## ZrN in Fm-3m, cubic, Nb substitutional on Zr, chemical-potential range limited by precipitation of the pure elements or by vacancies forming spontaneously, without other compounds as competing phases
optB86b-vdW on r2SCAN geometries results
remark: not checked against measurements
Nb impurity formation energy in the Zr-rich limit, referenced to bulk Nb: 1.15 eV
Nb impurity formation energy in the N-rich limit, referenced to bulk Nb: -1.66 eV

## AlOs in Pm-3m, cubic, Mn substitutional on Os
RPBE on r2SCAN geometries results
remark: not checked against measurements
defect formation energy of dissolved Mn, chemical potentials fixed by bulk Mn and bulk Os: -0.06 eV

## TiSi in Pnma, orthorhombic, Ar bound to the Si vacancy, Ar coordinated by 5 Ti and 2 Si, vacancy formation energy included, Ar referenced to Ar gas and removed Si to elemental Si
r²SCAN results
remark: not checked against measurements
solution energy E_sol excluding zero-point energy: 7.24 eV
E_sol (with ZPE): 7.28 eV

## RuSi in Pm-3m, cubic, Nb substitutional on Si
RPBE on r2SCAN geometries results
remark: not checked against measurements; may not be converged with the cell's size
defect formation energy of dissolved Nb, chemical potentials fixed by bulk Nb and bulk Si: 1.04 eV

## MoC in P-6m2, hexagonal, F bound to the Mo vacancy, F in V_Mo (5 Mo, 4 C nearby), displaced host C, solution energy with vacancy formation, F from HF, H2 released, μ_Mo = elemental Mo
r2SCAN+rVV10 on rescaled r2SCAN geometries results
remark: not checked against measurements
solution energy E_sol excluding zero-point energy: 6.94 eV
zero-point-corrected dissolution energy (zero-point term from r²SCAN): 6.89 eV

## TiSi2 in Cmcm, orthorhombic, vanadium substitutional on Si, lowest-energy inequivalent site, rich limits bounded by the elemental phases or spontaneous vacancy formation, competing compounds not considered
PBEsol on r2SCAN geometries results
remark: not checked against measurements
V impurity formation energy in the Ti-rich limit, referenced to bulk V: -0.16 eV
V impurity formation energy in the Si-rich limit, referenced to bulk V: 0.84 eV

## IrSi in Pnma, orthorhombic, P bound to the Ir vacancy, P with 5 Ir neighbors, one Si vacates its site to form the antisite Si_Ir, incl. vacancy formation, μ_P from P2(g), μ_Ir from pure Ir
PBEsol on rescaled r2SCAN geometries results
remark: not checked against measurements
solution energy E_sol excluding zero-point energy: 0.83 eV
zero-point-corrected dissolution energy (zero-point term from r²SCAN): 0.87 eV

## gold interstitial in amorphous Ta36Si14N50, initially placed in the largest voids and relaxed, averaged over sites
PBEsol on r2SCAN geometries results
remark: not checked against measurements; a learned potential made the glass; the glass settled further at some sites; an estimate, as the glass settled further at some sites
dissolution energy relative to bulk Au: 1.13 eV

## Nb in Im-3m, cubic, interstitial Li atom
PBEsol on r2SCAN geometries results
remark: not checked against measurements
dissolution energy of Li, referenced to bulk Li: 3.58 eV

## nickel interstitial in amorphous GeO2, q = 0, average of the lowest-energy sites of the cells
HSE06 on r2SCAN geometries results
remark: not checked against measurements; a learned potential made the glass
solution energy relative to an isolated Ni atom: -3.22 eV

## ZrSi2 in Cmcm, orthorhombic, He bound to the Si vacancy, He–vacancy complex on the most favourable inequivalent Si site, first shell 4 Zr and 6 Si, with vacancy formation, He drawn from the gas phase, Si reservoir the pure element
r²SCAN results
remark: not checked against measurements
solution energy E_sol excluding zero-point energy: 2.17 eV
E_sol (with ZPE): 2.23 eV

## WSi2 in I4/mmm, interstitial Pd
RPBE on r2SCAN geometries results
remark: not checked against measurements; may not be converged with the cell's size
dissolution energy of Pd, referenced to bulk Pd: 4.12 eV

## ZrC in Fm-3m, interstitial Ir
r²SCAN results
remark: not checked against measurements; it pushes an atom of C off its site
dissolution energy of Ir, referenced to bulk Ir: 6.97 eV

## iridium interstitial in amorphous Y2O3, charge +1, Fermi level at the gap centre, ⟨lowest-energy site⟩ averaged over the simulation cells
DD-PBE0 on r2SCAN geometries results
remark: not checked against measurements; a learned potential made the glass; the glass settled further in some cells
solution energy relative to an isolated Ir atom: -5.20 eV

## MoP in P-6m2, interstitial Si
optB86b-vdW on r2SCAN geometries results
remark: not checked against measurements
dissolution energy of Si, referenced to bulk Si: 4.75 eV

## Ta5N6 in P63/mcm, hexagonal, Sn substitutional on N
optB86b-vdW on r2SCAN geometries results
remark: not checked against measurements
dissolution energy of Sn with bulk Sn and N2 as reference states: 6.75 eV

## nickel interstitial in amorphous Al3O3N, charge +2, Fermi level at the gap centre, ⟨lowest-energy site⟩ averaged over the simulation cells
r2SCAN+rVV10 on r2SCAN geometries results
remark: not checked against measurements; a learned potential made the glass; the glass settled further in some cells
dissolution energy relative to bulk Ni: 2.23 eV
solution energy relative to an isolated Ni atom: -2.62 eV

## As2Se3 (amorphous), one CH4 molecule, min.-energy site, 1 cell, d(center–nearest atom) = 2.57 Å in pristine glass, min. contact d(H···Se) = 2.80 Å
PBE0-D3(BJ) on r2SCAN+rVV10 geometries results
remark: not checked against measurements; a learned potential made the glass
E_sol (vs. free gas, < 0 if bound): -0.20 eV

## Mo3Si in Pm-3n, cubic, Bi substitutional on Si, chemical-potential range limited by precipitation of the pure elements or by vacancies forming spontaneously, without other compounds as competing phases
RPBE on r2SCAN geometries results
remark: not checked against measurements
Bi impurity formation energy in the Mo-rich limit, referenced to bulk Bi: 2.55 eV
Bi impurity formation energy in the Si-rich limit, referenced to bulk Bi: 3.77 eV

## an extra Hf atom in amorphous InGaZnO4, charge +4, Fermi level at mid-gap, mean over cells' lowest sites
HSE06 on r2SCAN geometries results
remark: not checked against measurements; a learned potential made the glass
solution energy relative to an isolated Hf atom: -15.66 eV

## RhSi in Pnma, orthorhombic, S bound to the Rh vacancy, S coordination: 4 Si + 1 Rh, incl. E_f of the Rh vacancy, μ_S from S2(g), μ_Rh from elemental Rh
r2SCAN+rVV10 on rescaled r2SCAN geometries results
remark: not checked against measurements
solution energy E_sol excluding zero-point energy: 2.47 eV
zero-point-corrected dissolution energy (zero-point term from r²SCAN): 2.51 eV

## magnesium interstitial in amorphous SnO2, charge +2, Fermi level at the gap centre, ⟨lowest-energy site⟩ averaged over the simulation cells
r²SCAN results
remark: not checked against measurements; a learned potential made the glass
dissolution energy relative to bulk Mg: -6.44 eV
solution energy relative to an isolated Mg atom: -8.15 eV

## an extra Cd atom in porous organosilicate glass (SiCOH) with two methyl groups to three Si, charge +2, Fermi level at mid-gap, mean over cells' lowest sites
r2SCAN+rVV10 on r2SCAN geometries results
remark: not checked against measurements; the glass is a bond-switching model
dissolution energy relative to bulk Cd: 3.69 eV
solution energy relative to an isolated Cd atom: 2.35 eV

## GeSe2 (amorphous), one Kr atom, min.-energy site, 1 cell, d(center–nearest atom) = 3.57 Å in pristine glass, min. contact d(Kr···Se) = 3.72 Å
r2SCAN+rVV10 results
remark: not checked against measurements; a learned potential made the glass
E_sol (vs. free gas, < 0 if bound): -0.25 eV
ZPE correction to the solution energy: 0.01 eV

## NbSi2 in P6222, hexagonal, Sn substitutional on Nb
PBEsol on r2SCAN geometries results
remark: not checked against measurements
defect formation energy of dissolved Sn, chemical potentials fixed by bulk Sn and bulk Nb: 5.07 eV

## PtAl2 in Fm-3m, Os on Al's site
RPBE on r2SCAN geometries results
remark: not checked against measurements
defect formation energy of dissolved Os, chemical potentials fixed by bulk Os and bulk Al: 2.59 eV

## tungsten interstitial in amorphous HfO2, charge +1, Fermi level at the gap centre, ⟨lowest-energy site⟩ averaged over the simulation cells
r²SCAN results
remark: not checked against measurements; a learned potential made the glass; an electronic state is unsure; the glass settled further in some cells
dissolution energy relative to bulk W: 3.61 eV
solution energy relative to an isolated W atom: -4.32 eV

## Ta4N3 in I4/mmm, interstitial Ge, vacancy-ordered rock-salt structure
RPBE on r2SCAN geometries results
remark: not checked against measurements
dissolution energy of Ge, referenced to bulk Ge: 4.34 eV

## NbN in P-6m2, hexagonal, interstitial Be atom
RPBE on r2SCAN geometries results
remark: not checked against measurements
dissolution energy of Be, referenced to bulk Be: 2.11 eV

## AlTa2C in P63/mmc, hexagonal, La substitutional on Al
RPBE on r2SCAN geometries results
remark: not checked against measurements
defect formation energy of dissolved La, chemical potentials fixed by bulk La and bulk Al: 3.34 eV

## Cu in Fm-3m, cubic, one bromine atom captured by a single vacancy, bromine uptake from HBr with H2 evolution, at a site bordered by 12 Cu, counting the cost of creating the vacancy
PBEsol on rescaled r2SCAN geometries results
remark: not checked against measurements
solution energy E_sol excluding zero-point energy: 2.50 eV
zero-point-corrected dissolution energy (zero-point term from r²SCAN): 2.49 eV

## indium interstitial in amorphous La2O3, charge +3, Fermi level at the gap centre, ⟨lowest-energy site⟩ averaged over the simulation cells
DD-PBE0 on r2SCAN geometries results
remark: not checked against measurements; a learned potential made the glass; the glass settled further in some cells
solution energy relative to an isolated In atom: -2.51 eV